Relaxed structures from a DFT study of Au on In's site in InP (F-43m)

They can include metastable forms and reference structures, such as a clean host or a free molecule. Learned potentials proposed many of the starting structures, and made any amorphous part.

A periodic cell (AuIn127P128), relaxed in r2SCAN:
256
Lattice="-11.8135 11.8135 11.8135 11.8135 -11.8135 11.8135 11.8135 11.8135 -11.8135" pbc="T T T"
In 8.876 11.829 -8.87
P 10.358 10.346 -7.405
In 8.889 8.856 -5.937
In 5.896 17.707 -5.893
P 7.424 10.342 -4.471
P 7.387 4.441 -4.434
P 10.353 7.379 -4.446
P 16.238 7.377 -4.446
P 4.423 13.235 -4.405
P 7.372 16.224 -4.42
P 4.423 19.188 -4.416
In 11.815 2.952 -2.952
In 17.718 2.955 -2.951
In 8.877 5.908 -2.962
In 14.765 5.898 -2.967
In 5.959 8.862 -3.006
In 11.823 8.862 -2.967
In 8.87 11.809 -2.96
In 5.889 3.007 -2.936
In 2.936 6.021 -2.922
In 2.97 11.699 -2.921
In 5.899 14.731 -2.946
In 2.953 17.698 -2.942
P 1.482 1.511 -1.47
P 7.366 1.508 -1.474
P 13.288 1.476 -1.472
P 19.212 1.497 -1.471
P 10.345 4.435 -1.477
P 16.239 4.431 -1.478
P 4.416 4.511 -1.464
P 7.41 7.395 -1.494
P 13.295 7.382 -1.486
P 1.483 7.572 -1.468
P 4.42 10.147 -1.466
P 10.35 10.335 -1.483
P 1.488 13.209 -1.464
P 7.358 13.236 -1.47
P 4.423 16.21 -1.47
P 1.483 19.186 -1.469
In 0.01 0.022 0
In 5.895 0.022 0.001
In 11.799 0.009 0.001
In 17.733 0.009 0
In 2.952 3.01 0.001
In 8.839 2.989 0.001
In 14.766 2.953 0
In 11.822 5.911 0
In 17.71 5.911 0
In 0.03 6.02 -0.016
In 5.874 6.02 0.015
Au 2.952 8.854 0
In 8.877 8.86 0
In 0.031 11.699 0.017
In 5.874 11.7 -0.017
In 2.952 14.711 0
In 8.839 14.732 -0.001
In 0.01 17.698 0.001
In 5.895 17.698 0
P 1.483 -1.465 1.47
P 7.369 -1.467 1.47
P 19.212 -1.47 1.472
P -1.461 1.508 1.474
P 4.423 1.511 1.471
P 10.32 1.497 1.472
P 16.244 1.476 1.473
P 13.293 4.431 1.479
P 19.187 4.435 1.477
P 1.488 4.511 1.465
P 7.358 4.485 1.471
P 10.351 7.385 1.483
P 16.237 7.382 1.486
P 4.422 7.572 1.469
P 1.486 10.147 1.468
P 7.411 10.326 1.494
P -1.453 13.235 1.47
P 4.417 13.209 1.464
P 1.482 16.21 1.471
P 7.366 16.213 1.474
P -1.464 19.188 1.47
P 4.422 19.186 1.47
In 2.953 0.022 2.943
In 8.845 0.013 2.943
In 14.766 -0.005 2.945
In 0.016 3.007 2.937
In 5.899 2.99 2.947
In 2.968 6.021 2.922
In 2.936 11.7 2.922
In 0.006 14.73 2.947
In 5.889 14.714 2.936
In -2.94 17.707 2.943
In 2.952 17.698 2.943
In 0.014 20.672 2.939
In 11.813 2.955 2.951
In 17.717 2.952 2.953
In 8.87 5.911 2.96
In 14.767 5.898 2.968
In -0.054 8.861 3.007
In 5.96 8.86 3.008
In 11.823 8.858 2.967
In 8.877 11.812 2.962
P 4.422 -1.467 4.416
P 10.32 -1.472 4.413
P 16.249 -1.478 4.416
P 1.478 1.508 4.414
P 7.372 1.497 4.42
P 13.289 1.472 4.422
P 19.201 1.479 4.423
P -1.482 4.441 4.435
P 10.343 4.427 4.435
P 16.237 4.41 4.447
P 4.423 4.485 4.406
P -4.448 7.379 4.447
P 13.294 7.377 4.447
P 10.353 10.341 4.447
P 1.482 13.235 4.406
P 7.387 13.28 4.434
P -1.467 16.224 4.42
P 4.427 16.213 4.414
P -4.415 19.193 4.413
P 1.482 19.188 4.416
P 1.458 7.394 4.458
P 7.424 7.378 4.472
P -1.519 10.342 4.471
P 4.446 10.326 4.459
In 2.952 -2.953 5.891
In 14.766 -2.953 5.889
In 8.829 -2.949 5.876
In 0.009 0.016 5.891
In 5.895 0.013 5.893
In 11.804 -0.001 5.89
In 17.726 -0.004 5.896
In 14.767 2.918 5.927
In -2.954 2.953 5.907
In 2.954 2.988 5.887
In 8.86 2.954 5.907
In -0.01 5.908 5.925
In 5.912 5.911 5.918
In 11.823 5.891 5.923
In -2.984 8.856 5.937
In 2.952 8.86 5.925
In 8.89 8.865 5.938
In -5.918 11.829 5.923
In -0.008 11.809 5.918
In 5.915 11.812 5.925
In 2.951 14.732 5.887
In -2.955 14.767 5.907
In 0.01 17.707 5.893
In 5.896 17.705 5.891
P 10.294 -4.436 7.342
P 13.296 -7.329 7.408
P 16.26 -4.419 7.356
P 1.481 -1.47 7.367
P 7.365 -1.472 7.367
P 13.272 -1.488 7.356
P -1.47 1.479 7.379
P 4.424 1.497 7.368
P 10.332 1.466 7.38
P 1.476 4.435 7.393
P 7.387 4.427 7.391
P 13.292 4.399 7.4
P -1.494 7.379 7.401
P 4.435 7.385 7.398
P 10.358 7.375 7.406
P -4.453 10.346 7.406
P 1.47 10.335 7.398
P 7.399 10.341 7.401
P -7.387 13.321 7.4
P -1.483 13.293 7.391
P 4.429 13.285 7.392
P 1.481 16.223 7.368
P 7.375 16.241 7.379
In 5.896 -2.955 8.847
In 11.758 -2.954 8.806
In 2.953 0.009 8.846
In 11.819 -8.824 8.867
In 8.848 -5.903 8.854
In 8.842 -0.001 8.852
In 11.83 2.9 8.878
In 0 2.952 8.863
In 5.903 2.955 8.861
In -2.968 5.894 8.871
In 2.952 5.911 8.869
In 8.876 5.891 8.87
In -5.923 8.859 8.875
In -0.014 8.862 8.87
In 5.919 8.858 8.87
In 11.828 8.862 8.876
In -8.862 11.836 8.871
In -2.971 11.829 8.87
In 2.953 11.809 8.869
In 8.873 11.827 8.871
P 10.36 -7.329 10.344
P 7.368 -4.428 10.331
P 4.423 -1.475 10.328
P 10.308 -1.488 10.32
P 1.48 1.476 10.336
P 7.374 1.472 10.337
P -1.494 4.41 10.342
P 4.431 4.431 10.341
P 10.352 4.399 10.34
P -4.445 7.374 10.344
P 1.466 7.382 10.343
P 7.399 7.377 10.342
P -7.391 10.348 10.344
P -1.494 10.344 10.342
P 4.439 10.338 10.343
P 10.35 10.346 10.344
In 8.879 -8.825 11.813
In 2.952 -2.953 11.814
In 8.841 -2.954 11.814
In 0.008 -0.005 11.814
In 5.897 -0.005 11.814
In 8.879 2.918 11.815
In 2.952 2.953 11.814
In -0.015 5.898 11.813
In 5.92 5.898 11.814
In -8.861 8.86 11.814
In -2.97 8.86 11.814
In 2.953 8.86 11.814
In 8.875 8.86 11.814
P 10.308 -4.419 13.308
P 1.482 -1.476 13.3
P 7.368 -1.478 13.297
P -1.469 1.472 13.291
P 4.425 1.476 13.292
P 1.474 4.431 13.286
P 7.399 4.41 13.285
P -1.494 7.377 13.285
P 4.439 7.382 13.284
P 1.466 10.338 13.284
In 8.842 -5.905 14.776
In 5.896 -2.951 14.781
In 2.952 0.009 14.781
In 8.848 -0.004 14.774
In 0.002 2.955 14.766
In 5.905 2.952 14.765
In -2.971 5.891 14.757
In 2.953 5.911 14.758
In -5.923 8.862 14.752
In -0.014 8.858 14.757
In 5.919 8.862 14.757
P 7.376 1.479 16.249
P -1.483 4.427 16.237
P 4.429 4.435 16.235
P -4.453 7.375 16.222
P 1.47 7.385 16.229
P 4.424 -1.47 16.26
P 1.481 1.497 16.26
In 2.953 -2.953 17.736
In 0.01 0.013 17.735
In -2.955 2.954 17.72
In 2.951 2.989 17.74
In -0.008 5.911 17.709
In 5.914 5.908 17.703
P 1.483 -1.467 19.211
P -1.467 1.497 19.207

A periodic cell (AuIn127P128), relaxed in HSE06:
256
Lattice="-11.8044 11.8044 11.8044 11.8044 -11.8044 11.8044 11.8044 11.8044 -11.8044" pbc="T T T"
In 8.869 11.821 -8.863
P 10.35 10.339 -7.399
P 7.382 13.282 -7.384
In 8.884 8.849 -5.933
In 5.891 17.693 -5.887
P 7.419 10.335 -4.468
P 7.382 4.438 -4.431
P 10.346 7.374 -4.443
P 16.225 7.371 -4.444
P 4.419 13.222 -4.4
P 7.366 16.21 -4.415
P 4.419 19.173 -4.412
In 11.807 2.949 -2.95
In 8.873 5.901 -2.96
In 14.754 5.894 -2.966
In 5.964 8.842 -3.013
In 11.815 8.855 -2.965
In 8.865 11.799 -2.957
In 5.885 3.006 -2.934
In 17.706 2.954 -2.947
In 2.937 6.02 -2.921
In 2.964 11.687 -2.92
In 5.895 14.718 -2.944
In 2.951 17.684 -2.94
P 1.482 1.512 -1.468
P 7.36 1.508 -1.473
P 13.278 1.475 -1.471
P 19.199 1.497 -1.47
P 10.338 4.431 -1.475
P 16.226 4.429 -1.477
P 4.413 4.512 -1.462
P 7.411 7.388 -1.493
P 13.286 7.377 -1.485
P 1.474 7.58 -1.476
P 4.426 10.128 -1.475
P 10.345 10.328 -1.482
P 1.488 13.196 -1.462
P 7.351 13.222 -1.468
P 4.419 16.196 -1.468
P 1.482 19.171 -1.468
In 0.011 0.023 0
In 5.891 0.023 0.001
In 11.789 0.01 0.001
In 17.721 0.01 -0.001
In 2.951 3.01 0
In 8.832 2.988 0.002
In 14.755 2.952 0
In 11.814 5.907 0
In 17.696 5.907 0.001
In 0.029 6.02 -0.013
In 5.872 6.02 0.013
Au 2.951 8.85 0.001
In 8.875 8.854 0
In 0.03 11.687 0.014
In 5.871 11.687 -0.013
In 2.951 14.698 0
In 8.832 14.719 -0.001
In 0.01 17.684 0.001
In 5.891 17.684 0
P 1.482 -1.463 1.469
P 7.363 -1.465 1.469
P 19.199 -1.468 1.471
P -1.459 1.508 1.473
P 4.419 1.512 1.469
P 10.311 1.497 1.47
P 16.232 1.475 1.471
P 13.284 4.429 1.477
P 19.171 4.431 1.476
P 1.488 4.512 1.463
P 7.351 4.486 1.469
P 10.345 7.38 1.482
P 16.224 7.377 1.486
P 4.427 7.579 1.477
P 1.475 10.128 1.476
P 7.411 10.32 1.493
P -1.45 13.222 1.469
P 4.413 13.196 1.463
P 1.482 16.196 1.469
P 7.36 16.199 1.473
P -1.462 19.173 1.469
P 4.419 19.171 1.469
In 2.951 0.023 2.94
In 8.838 0.015 2.941
In 14.754 -0.004 2.942
In 0.017 3.006 2.934
In 5.895 2.99 2.945
In 11.804 2.954 2.948
In 2.964 6.02 2.921
In 2.937 11.687 2.921
In 0.006 14.718 2.945
In 5.885 14.701 2.934
In -2.937 17.693 2.941
In 2.95 17.684 2.94
In 0.015 20.657 2.936
In 17.703 2.949 2.951
In 8.865 5.908 2.958
In 14.756 5.894 2.966
In -0.063 8.842 3.014
In 5.965 8.866 3.015
In 11.815 8.852 2.966
In 8.873 11.806 2.961
P 4.419 -1.465 4.412
P 10.312 -1.47 4.409
P 16.237 -1.477 4.411
P 1.478 1.508 4.41
P 7.366 1.497 4.416
P 13.279 1.472 4.417
P -1.481 4.438 4.432
P 10.335 4.425 4.432
P 16.225 4.406 4.444
P 4.419 4.486 4.401
P -4.445 7.374 4.444
P 13.285 7.371 4.444
P 10.346 10.334 4.444
P 1.482 13.222 4.401
P -4.434 13.282 4.432
P 7.382 13.27 4.432
P -1.465 16.21 4.416
P 4.423 16.199 4.41
P -4.41 19.178 4.409
P 1.482 19.173 4.412
P 1.457 7.388 4.46
P 7.419 7.373 4.469
P -1.518 10.334 4.469
P 4.443 10.32 4.46
In 2.95 -2.951 5.886
In 14.755 -2.951 5.881
In 8.821 -2.945 5.871
In 0.01 0.017 5.886
In 5.891 0.015 5.888
In 11.794 0.002 5.882
In 17.712 -0.005 5.891
In 14.756 2.915 5.923
In -2.952 2.951 5.903
In 2.952 2.988 5.882
In 8.853 2.952 5.902
In -0.01 5.901 5.923
In 5.908 5.908 5.915
In 11.814 5.887 5.919
In -2.983 8.849 5.934
In 2.951 8.854 5.924
In 8.884 8.859 5.934
In -5.913 11.821 5.919
In -0.007 11.799 5.914
In 5.911 11.806 5.923
In 2.949 14.719 5.882
In -2.952 14.755 5.902
In 0.01 17.693 5.888
In 5.891 17.691 5.886
P 10.286 -4.431 7.336
P 16.248 -4.416 7.345
P 13.262 -1.485 7.345
P 13.286 -7.319 7.404
P 1.48 -1.468 7.361
P 7.359 -1.47 7.361
P -1.47 1.478 7.374
P 4.421 1.497 7.361
P 10.323 1.466 7.373
P 1.475 4.431 7.388
P 7.382 4.425 7.385
P 13.282 4.395 7.395
P -1.493 7.374 7.396
P 4.432 7.38 7.394
P 10.35 7.369 7.4
P -4.449 10.339 7.4
P 1.469 10.328 7.394
P 7.394 10.334 7.396
P -7.381 13.313 7.395
P -1.481 13.282 7.385
P 4.426 13.277 7.388
P 1.481 16.21 7.361
P 7.371 16.23 7.373
In 8.841 -5.896 8.847
In 5.89 -2.952 8.84
In 11.741 -2.939 8.791
In 2.951 0.01 8.839
In 8.832 0.002 8.844
In 11.811 -8.815 8.86
In 0 2.949 8.857
In 11.821 2.897 8.871
In 5.898 2.954 8.854
In -2.966 5.889 8.864
In 2.95 5.907 8.864
In 8.869 5.887 8.864
In -5.918 8.852 8.869
In -0.015 8.855 8.865
In 5.916 8.852 8.865
In 11.819 8.855 8.869
In -8.854 11.828 8.865
In -2.968 11.821 8.864
In 2.951 11.8 8.864
In 8.867 11.819 8.864
P 10.354 -7.319 10.336
P 7.361 -4.425 10.323
P 4.419 -1.474 10.319
P 10.295 -1.485 10.312
P 1.479 1.475 10.328
P 7.367 1.472 10.329
P -1.493 4.406 10.335
P 4.428 4.429 10.334
P 10.345 4.395 10.332
P -4.442 7.368 10.336
P 1.465 7.377 10.336
P 7.394 7.371 10.335
P -7.385 10.341 10.336
P -1.493 10.336 10.335
P 4.436 10.33 10.336
P 10.343 10.339 10.336
In 8.874 -8.816 11.803
In 2.951 -2.951 11.805
In 8.831 -2.951 11.805
In 0.009 -0.004 11.805
In 5.892 -0.004 11.804
In 8.874 2.915 11.806
In 2.951 2.952 11.805
In -0.015 5.894 11.804
In 5.917 5.894 11.806
In -8.854 8.854 11.805
In -2.968 8.854 11.805
In 2.951 8.854 11.805
In 8.869 8.854 11.805
P 10.295 -4.416 13.298
P 1.482 -1.474 13.29
P 7.361 -1.477 13.287
P -1.466 1.472 13.28
P 4.422 1.475 13.282
P 1.474 4.429 13.276
P 7.394 4.406 13.275
P -1.493 7.371 13.275
P 4.436 7.377 13.274
P 1.465 10.331 13.274
In -2.968 5.887 14.745
In 2.951 5.907 14.746
In -5.918 8.855 14.741
In -0.015 8.852 14.745
In 5.916 8.855 14.745
In 8.832 -5.903 14.765
In 5.891 -2.949 14.77
In 2.95 0.01 14.771
In 8.841 -0.005 14.762
In 5.901 2.949 14.752
In 0.003 2.954 14.756
P 4.421 -1.468 16.249
P 1.481 1.497 16.249
P -1.481 4.425 16.225
P 4.426 4.431 16.221
P -4.449 7.369 16.209
P 1.469 7.38 16.215
In 2.951 -2.951 17.724
In 0.01 0.015 17.722
In -2.952 2.953 17.707
In 2.949 2.988 17.728
In -0.007 5.908 17.695
In 5.911 5.901 17.687
P 1.482 -1.465 19.197
P -1.465 1.497 19.193

A periodic cell (AuIn127P128, net moment 2 μB), relaxed in HSE06:
256
Lattice="-11.8044 11.8044 11.8044 11.8044 -11.8044 11.8044 11.8044 11.8044 -11.8044" pbc="T T T"
P 10.328 10.328 -7.39
In 5.901 5.901 -5.901
In 8.853 8.854 -5.911
P 7.382 4.429 -4.428
P 13.278 4.437 -4.437
P 4.429 7.383 -4.428
P 10.331 7.382 -4.433
P 7.382 10.332 -4.433
P 4.437 13.278 -4.437
In 5.907 2.956 -2.951
In 11.805 2.958 -2.956
In 2.956 5.908 -2.951
In 8.857 5.907 -2.954
In 14.754 5.906 -2.955
In 5.906 8.858 -2.954
In 11.806 8.856 -2.955
In 2.958 11.805 -2.956
In 8.856 11.807 -2.955
In 5.906 14.755 -2.955
In 17.707 2.949 -2.948
In 2.949 17.708 -2.948
P 7.382 1.478 -1.475
P 13.277 1.481 -1.477
P 10.331 4.431 -1.476
P 16.229 4.428 -1.477
P 4.456 4.456 -1.481
P 1.477 7.382 -1.476
P 7.391 7.391 -1.479
P 13.28 7.38 -1.477
P 4.431 10.332 -1.476
P 10.332 10.333 -1.478
P 1.48 13.278 -1.477
P 7.38 13.281 -1.477
P 4.428 16.23 -1.477
P 1.479 1.48 -1.364
In 5.905 0.004 0.002
In 11.804 0 -0.002
In 17.702 -0.004 0.002
In 2.987 2.988 -0.007
In 8.856 2.955 0
In 14.752 2.955 0.001
In 0.004 5.906 0.002
In 5.921 5.921 0.003
In 11.805 5.907 0.002
In 2.954 8.857 0
In 8.861 8.861 0.003
In -0.001 11.804 -0.002
In 5.906 11.805 0.002
In 2.954 14.753 0.001
P 7.381 -1.476 1.474
P 13.277 -1.478 1.476
P 4.438 1.49 1.472
P 10.331 1.478 1.476
P 16.227 1.476 1.474
P 1.49 4.439 1.472
P 7.385 4.433 1.478
P 13.279 4.432 1.48
P 4.433 7.386 1.478
P 10.332 7.383 1.48
P 1.477 10.331 1.476
P 7.382 10.333 1.48
P -1.478 13.277 1.476
P 4.431 13.28 1.48
P 1.476 16.227 1.474
In 5.896 -2.947 2.945
In 2.921 0.014 2.9
In 8.856 -0.001 2.95
In 14.752 0.001 2.95
In 20.686 -0.014 2.899
In 0.014 2.922 2.9
In 17.711 2.947 2.945
In -0.002 8.856 2.95
In 0 14.753 2.95
In 2.947 17.712 2.945
In -0.015 20.687 2.9
In 11.804 -2.956 2.955
In 5.91 2.956 2.954
In 11.804 2.956 2.955
In 2.956 5.911 2.954
In 8.858 5.907 2.956
In 14.755 5.906 2.958
In 5.906 8.858 2.956
In 11.805 8.857 2.961
In -2.956 11.804 2.955
In 2.955 11.804 2.955
In 8.856 11.806 2.961
In 5.906 14.756 2.958
P 7.372 -4.424 4.424
P 13.277 -4.432 4.435
P 4.403 -1.466 4.395
P 10.329 -1.477 4.427
P 16.227 -1.475 4.426
P 1.476 1.476 4.415
P 7.381 1.475 4.426
P 13.279 1.477 4.427
P 19.205 1.466 4.395
P -1.467 4.404 4.395
P 4.429 4.429 4.426
P 10.331 4.432 4.435
P 16.235 4.424 4.424
P -4.425 7.373 4.424
P 1.474 7.382 4.426
P 7.38 7.38 4.431
P 13.282 7.384 4.44
P -1.477 10.33 4.427
P 4.431 10.331 4.435
P 10.331 10.332 4.439
P -4.433 13.277 4.435
P 1.476 13.279 4.427
P 7.383 13.282 4.44
P -1.475 16.227 4.426
P 4.424 16.236 4.424
P 1.465 19.205 4.395
In 5.902 -5.902 5.902
In 11.804 -5.91 5.915
In 8.85 -2.951 5.901
In 2.945 -2.946 5.885
In 14.754 -2.95 5.903
In -0.001 0 5.888
In 5.888 0 5.885
In 11.804 0 5.903
In 17.72 -0.001 5.884
In -2.946 2.945 5.885
In 8.854 2.95 5.903
In 2.95 2.951 5.894
In 14.757 2.951 5.901
In -5.903 5.902 5.902
In 0 5.888 5.885
In 5.902 5.903 5.903
In 11.804 5.91 5.915
In -2.952 8.851 5.901
In 2.949 8.855 5.903
In 8.853 8.854 5.912
In -5.911 11.804 5.915
In -0.001 11.804 5.903
In 5.91 11.804 5.915
In -2.95 14.754 5.903
In 2.95 14.758 5.901
In -0.001 17.72 5.885
P 7.377 -7.378 7.382
P 13.281 -7.386 7.396
P 4.421 -4.421 7.368
P 10.326 -4.425 7.38
P 1.474 -1.474 7.369
P 7.366 -1.474 7.367
P 13.279 -1.474 7.379
P -1.475 1.474 7.369
P 4.421 1.473 7.371
P 10.328 1.474 7.379
P -4.422 4.421 7.368
P 1.472 4.422 7.371
P 7.374 4.421 7.376
P 13.281 4.425 7.38
P -7.378 7.378 7.382
P -1.475 7.367 7.367
P 4.421 7.375 7.376
P 10.327 7.386 7.396
P -4.426 10.327 7.38
P 1.473 10.329 7.379
P 7.386 10.327 7.396
P -7.387 13.281 7.396
P -1.475 13.28 7.379
P 4.425 13.282 7.38
In 5.897 -2.951 8.849
In 2.947 -0.002 8.849
In 8.845 -0.001 8.848
In -0.003 2.948 8.849
In -2.951 5.898 8.849
In -0.001 8.846 8.848
In 11.831 -8.877 8.901
In 8.855 -5.903 8.856
In 11.803 -2.949 8.855
In 5.897 2.946 8.85
In 11.805 2.949 8.855
In 2.946 5.898 8.85
In 8.847 5.896 8.853
In 5.896 8.848 8.853
In -5.904 8.855 8.856
In 11.777 8.877 8.901
In -8.878 11.831 8.901
In -2.95 11.804 8.855
In 2.948 11.805 8.855
In 8.876 11.777 8.901
P 10.335 -7.376 10.332
P 7.376 -4.426 10.327
P 4.424 -1.476 10.328
P 10.323 -1.474 10.327
P 1.471 1.471 10.327
P 7.372 1.472 10.328
P -1.477 4.424 10.328
P 4.412 4.413 10.326
P 10.326 4.422 10.329
P 7.347 7.348 10.323
P -4.426 7.376 10.327
P 1.472 7.373 10.328
P 13.272 7.376 10.332
P -7.377 10.336 10.332
P -1.474 10.324 10.327
P 4.421 10.327 10.329
P 7.376 13.273 10.332
P 10.324 10.324 10.44
In 8.883 -8.883 11.791
In 5.911 -5.912 11.803
In 2.953 -2.954 11.807
In 8.849 -2.949 11.806
In -0.001 0 11.808
In 5.897 -0.001 11.806
In 2.942 2.943 11.807
In 8.849 2.948 11.804
In -2.954 2.954 11.807
In -5.913 5.912 11.803
In -0.002 5.897 11.806
In 5.883 5.883 11.807
In 11.799 5.898 11.807
In -2.949 8.849 11.806
In 2.947 8.85 11.804
In 8.816 8.817 11.797
In -8.884 8.883 11.791
P 10.407 -10.407 13.197
P -10.408 10.407 13.197
P 7.398 -7.398 13.272
P 4.433 -4.433 13.281
P 10.327 -4.423 13.278
P 1.477 -1.477 13.284
P 7.372 -1.476 13.284
P -1.478 1.477 13.284
P 4.421 1.471 13.285
P -4.434 4.433 13.281
P 1.471 4.421 13.285
P 7.37 4.419 13.282
P -7.399 7.398 13.272
P -1.476 7.372 13.284
P 4.418 7.371 13.282
P 10.314 7.365 13.277
P 7.365 10.314 13.276
In 8.857 -5.907 14.75
In 5.897 -2.951 14.762
In 2.947 -0.001 14.765
In -0.002 2.948 14.765
In 5.897 2.946 14.761
In -2.952 5.898 14.762
In 2.945 5.898 14.761
In 8.848 5.893 14.758
In 5.893 8.848 14.758
P 4.42 -1.478 16.244
P 1.472 1.473 16.243
P -1.478 4.42 16.244
P 4.423 4.424 16.236
P 7.374 7.375 16.23
In 2.939 -2.94 17.733
In -0.001 0 17.729
In -2.94 2.94 17.733
In 2.95 2.951 17.717
P 1.465 -1.466 19.222
P -1.466 1.466 19.222
Au -0.001 0 23.456
